| crystal | system | functional | remark | result |
|---|---|---|---|---|
| amorphous SiO2 with 4.1 OH per nm² | reaction [C2H2N3]* + Hf(NMe2)4 → NMe2* + [C2H2N3]Hf(NMe2)3 (Hf(NMe2)4 = tetrakis(dimethylamido)hafnium) at a full inhibitor layer of 1,2,4-triazole (bound by triazole + OH* → C2H2N3* + H2O; 3.4 per nm²), 1.45 nm² cell, gas at 10 Pa | transition-state theory on r2SCAN+rVV10 | not checked against measurements; one patch of a glass that a learned potential made; the slab has a lower form; with estimated vibrations | Arrhenius-form activation energy for release of the gaseous product from the surface at 250 °C 0.90 eV; log10 of the attempt frequency for desorption of the volatile product in s⁻¹ at 250 °C 20.3; common logarithm of k_des in s⁻¹ for the volatile product at 250 °C 11.7 |
| amorphous Si3N4 with 4.3 NH2 and 4.3 NH per nm², carrying the product of Ru(tmm)(CO)3 → Ru(tmm)(CO)2* + CO | reaction Ru(tmm)(CO)2* + H2 → Ru(tmm)(CO)2(H2) (which leaves the surface), surface cell area 1.16 nm², p = 10 Pa | transition-state theory on ωB97M-V//r2SCAN+rVV10 | not checked against measurements; its edge-sharing tetrahedra may be unusually reactive; one patch of a glass that a learned potential made; the slab has a lower form | Arrhenius-form activation energy for release of the gaseous product from the surface at 250 °C 0.63 eV; common logarithm of k_des in s⁻¹ for the volatile product at 250 °C 11.8 |